Calculated properties

Compound & Space group & Case & Method & Remark & Result \\
\hline
AlAs & P42/mnm & -3.6% axial strain along [110] at fixed cross-section & PET-OMat-S (machine-learned potential) & - & energy relative to the unstrained cell 9.458 meV/atom; uniaxial stress, positive in tension -3.365 GPa \\
β-O2Pb & P42/mnm & +2.4% biaxial strain in (100), no Poisson relaxation & PBEsol & - & energy relative to the unstrained cell 14.50 meV/atom; mean in-plane stress, positive in tension 6.835 GPa \\
Hg4SSeTe2 & I-42m & [110] axis strained uniaxially by -2.4% & r2SCAN & - & energy relative to the unstrained cell 2.298 meV/atom; uniaxial stress, positive in tension -0.979 GPa \\
Cu2Se4SnZn & I-42m & -2% (110) biaxial strain & PET-OMAD-S (machine-learned potential) & - & energy relative to the unstrained cell 6.099 meV/atom; mean in-plane stress, positive in tension -2.214 GPa \\
S2Se4Sn2Zr & P3m1 & [0001] axis strained uniaxially by +1.2% & MACE-MPA-0+D3(BJ) (machine-learned potential) & - & energy relative to the unstrained cell 0.331 meV/atom; uniaxial stress, positive in tension 0.361 GPa \\
AlIn2Mg & I-4m2 & -3% (001) biaxial strain & TM & doubtful & energy relative to the unstrained cell 7.993 meV/atom \\
MgCN2 & R-3m & -1% uniaxial strain along [11-20] & LDA & - & energy relative to the unstrained cell 0.014 meV/atom; uniaxial stress, positive in tension -1.194 GPa \\
HfNiPtZn & F-43m & +1% (111) biaxial strain & PET-OMat-S (machine-learned potential) & - & energy relative to the unstrained cell 1.867 meV/atom; mean in-plane stress, positive in tension 2.047 GPa \\
WC-type TeZr & - & +2.4% (10-10) biaxial strain & HSE06 & - & energy relative to the unstrained cell 16.13 meV/atom; mean in-plane stress, positive in tension 4.504 GPa \\
C2Na2Pd & P-3m1 & [0001] axis strained uniaxially by -2.4% & PBEsol & - & energy relative to the unstrained cell 13.07 meV/atom; uniaxial stress, positive in tension -10.05 GPa \\
calcite-type BGaO3 & R-3c & [0001] axis strained uniaxially by +0.8% & PBEsol & - & energy relative to the unstrained cell 0.316 meV/atom; uniaxial stress, positive in tension 1.835 GPa \\
CO3Sr & R3m & [1-100] axis strained uniaxially by -1% & r2SCAN & - & energy relative to the unstrained cell 0.505 meV/atom; uniaxial stress, positive in tension -1.264 GPa \\
Bi2NaO6Sc & R3 & +3% biaxial strain in (0001), no Poisson relaxation & r²SCAN+D3(BJ) & - & energy relative to the unstrained cell 22.24 meV/atom; mean in-plane stress, positive in tension 8.078 GPa \\
chalcopyrite As2GeZn & - & +3.6% (110) biaxial strain & PET-OMat-S (machine-learned potential) & - & energy relative to the unstrained cell 23.78 meV/atom; mean in-plane stress, positive in tension 4.189 GPa \\
BrCl3KNa2Tl & Pm & -1.5% (001) biaxial strain & SevenNet-0 (machine-learned potential) & - & energy relative to the unstrained cell 1.143 meV/atom; mean in-plane stress, positive in tension -0.425 GPa \\
O3Sb2 & P21/c & -3.6% (010) biaxial strain & LDA & - & energy relative to the unstrained cell 15.21 meV/atom; mean in-plane stress, positive in tension -4.240 GPa \\
Al2As5BGaIn & Cm & +3% biaxial strain in (001), no Poisson relaxation & r2SCAN & - & energy relative to the unstrained cell 20.40 meV/atom; mean in-plane stress, positive in tension 4.681 GPa \\
WMo2S4Te2 & Cm & -1% uniaxial strain along [010] & PET-OMat-S+D3(BJ) (machine-learned potential) & - & energy relative to the unstrained cell 1.168 meV/atom; uniaxial stress, positive in tension -1.899 GPa \\
Mg3O4Zn & P3m1 & [0001] axis strained uniaxially by +2% & rigid-ion Morse (force field) & - & energy relative to the unstrained cell 1.908 meV/atom; uniaxial stress, positive in tension 2.659 GPa \\
Cd3Hg2S4Te & Imm2 & +3% biaxial strain in (100), no Poisson relaxation & r2SCAN & - & energy relative to the unstrained cell 17.46 meV/atom; mean in-plane stress, positive in tension 3.182 GPa \\
K2Cd2OSe2 & C2/m & +3% biaxial strain in the (010) plane, other dimensions held & MS-PBEl & - & energy relative to the unstrained cell 7.387 meV/atom; mean in-plane stress, positive in tension 1.419 GPa \\
CdInPSe & R3m & -3% uniaxial strain along [0001] & PBEsol & - & energy relative to the unstrained cell 6.342 meV/atom; uniaxial stress, positive in tension -2.451 GPa \\
CSi & Cmmm & -0.8% (001) biaxial strain & GFN1-xTB (tight binding) & - & energy relative to the unstrained cell 1.477 meV/atom; mean in-plane stress, positive in tension -1.954 GPa \\
Ga4S3Te & P3m1 & -2.25% (0001) biaxial strain & PBEsol+D3(BJ) & - & energy relative to the unstrained cell 8.321 meV/atom; mean in-plane stress, positive in tension -2.643 GPa \\